isolated Zn adatom on Al(100) by RPBE (remark: the same calculation in r2SCAN+rVV10 missed its lab check on metal adatoms) -> adsorption energy from the free atom (negative if bound) -0.771 eV